Simulation summary

Within DFT-PBEsol, NbP2 (space group C2/m) is found to have a cell volume per atom of 15.6 Å^3/atom.